Simulation summary

Task: estimate the r²SCAN result for tetragonal AgBi(SeO4)2 [I-4, #82].
Answer: mean electron mass 0.66 m_e

Task: estimate the r²SCAN+rVV10 result for monoclinic Rb2ZnPH [P2_1/m, #11].
Answer: mean electron mass 0.54 m_e

Q: What does r²SCAN give for tetragonal ThAgAsO [P4/nmm, #129]?
A: The mean electron mass is 0.23 m_e.

Q: What does r²SCAN+rVV10 give for monoclinic K2PbZn2Se4 [C2/m, #12]?
A: The mean electron mass is 0.44 m_e.